DFT results

Q: What does a hydrogen-like model (on r2SCAN+rVV10's band mass) give for zirconium replacing arsenic in β′-diarsenic tritelluride (remark: a hydrogen-like estimate)?
A: The HSE06 trap depth of the deepest defect level, relative to the nearest band edge is 0.00 eV and the HSE06 zirconium donor ionization energy is 0.00 eV.

Q: What does the study of a defect in HSE06 (with r2SCAN's lattice and size correction) give for an oxygen vacancy in WO3 (tungstia) (space group P21/c)?
A: The HSE06 trap depth of the deepest defect level, relative to the nearest band edge is 0.41 eV.

Task: estimate the the study of a defect in HSE06 (with r2SCAN's lattice and size correction) result for calcium replacing sodium in NaBaRhH6 (space group F-43m).
Answer: HSE06 trap depth of the deepest defect level, relative to the nearest band edge 0.17 eV and EC − ED of the dopant (HSE06) 0.17 eV

Q: What does a hydrogen-like model (on r2SCAN+rVV10's band mass) give for sulfur replacing arsenic in Ga4SbAs3 (space group P-43m) (remark: a hydrogen-like estimate)?
A: The HSE06 trap depth of the deepest defect level, relative to the nearest band edge is 0.01 eV and the HSE06 sulfur donor ionization energy is 0.01 eV.

Task: estimate the a hydrogen-like model (on r2SCAN's band mass) result for phosphorus replacing silicon in Ga2SiTe (space group I-42d) (remark: a hydrogen-like estimate).
Answer: HSE06 trap depth of the deepest defect level, relative to the nearest band edge 0.01 eV and HSE06 phosphorus donor ionization energy 0.01 eV

Q: What does the study of a defect in HSE06 (with r2SCAN+rVV10's lattice and size correction) give for Zr on Bi's site in Bi3ScS6 (space group R-3)?
A: The HSE06 trap depth of the deepest defect level, relative to the nearest band edge is 0.11 eV and the HSE06 zirconium donor ionization energy is 0.11 eV.

Q: What does the study of a defect in HSE06 (with r2SCAN's lattice and size correction) give for the hydrogen interstitial in monoclinic strontium metaniobate?
A: The HSE06 trap depth of the deepest defect level, relative to the nearest band edge is 0.46 eV, the HSE06 donor level of Hi below the conduction band minimum is 0.46 eV and the HSE06 ΔE_form(H_i, q = +1) at the top of the valence band with the chemical potential taken from H2 gas is -3.02 eV.

Task: estimate the a hydrogen-like model (on r2SCAN+rVV10's band mass) result for interstitial H in Tl2HfO3 (space group P21/m) (remark: a hydrogen-like estimate).
Answer: HSE06 trap depth of the deepest defect level, relative to the nearest band edge 0.01 eV and HSE06 donor level of Hi below the conduction band minimum 0.01 eV

Task: estimate the a hydrogen-like model (on r2SCAN's band mass) result for silicon replacing gallium in wurtzite gallium mononitride (remark: a hydrogen-like estimate).
Answer: HSE06 trap depth of the deepest defect level, relative to the nearest band edge 0.03 eV and HSE06 silicon donor ionization energy 0.03 eV

Task: estimate the a hydrogen-like model (on r2SCAN's band mass) result for Sb on Ge's site in CdIn2GeN4 (space group I-42m) (remark: a hydrogen-like estimate).
Answer: HSE06 trap depth of the deepest defect level, relative to the nearest band edge 0.01 eV and HSE06 antimony donor ionization energy 0.01 eV

Q: What does the study of a defect in HSE06 (with r2SCAN's lattice and size correction) give for a gallium interstitial in CaFe2O4-type monocalcium gallate?
A: The HSE06 trap depth of the deepest defect level, relative to the nearest band edge is 1.84 eV.

Task: estimate the the study of a defect in HSE06 (with r2SCAN's lattice and size correction) result for hafnium replacing strontium in calcium ferrite-type strontium indium oxide.
Answer: HSE06 trap depth of the deepest defect level, relative to the nearest band edge 0.21 eV